DFT-PBEsol gives La3In2 [I4/mmm] a cell volume per atom of 30 Å³/atom. PET-MAD-S 1.6 (machine-learned potential) predicts that W<sub>2</sub>Ti<sub>2</sub>CuAl<sub>3</sub> [P4mm] has an elastic modulus C<sub>44</sub> of 77.76 GPa and a VRH Poisson's ratio of 0.304. PET-MAD-S 1.6 (machine-learned potential) predicts that Rb<sub>2</sub>Sc<sub>2</sub>F<sub>4</sub>BrCl<sub>3</sub> [I4mm] has a bulk modulus K of 43 GPa. PET-MAD-S 1.6 (machine-learned potential) gives Au<sub>3</sub>VSe<sub>4</sub> [P-43m] ((110) plane strained biaxially by +1.5%, remaining dimensions unchanged) (remark: without LO-TO splitting) a highest Γ-point phonon frequency of 283 cm^-1. DFT-HSE06 gives wurtzite CdTe (at 4 gigapascals) a lowest zone-center optical phonon frequency (negative if imaginary) of 22.96 cm^-1. DFT-PBEsol predicts that BaTa<sub>2</sub>O<sub>6</sub> [P-31m] has a lowest zone-center optical phonon frequency (negative if imaginary) of 32.29 cm^-1, a ⟨ε<sub>∞</sub>⟩ of 4.048, an average lattice thermal conductivity at 300 K of 3.340 W m-1 K-1, a κ<sub>ph</sub>(300 K) perpendicular to the c axis of 4.072 W m-1 K-1, a lattice thermal conductivity in the c direction at 300 K of 1.877 W m-1 K-1 and an average lattice thermal conductivity of the isotopically pure crystal at 300 K of 3.344 W m-1 K-1. r2SCANh gives AgCdVSO<sub>3</sub> [P1] a calculated band gap of 3.0 eV. DFT (LDA) gives RuB2 [Pmmn] (+1.5% shear strain between [001] and [100]) an electronic density of states near the Fermi level (within about 0.2 eV) of 0.215 states/eV per atom, a ΔE vs. the undeformed cell of 0.604 meV per atom and a shear stress τ of 1.466 GPa.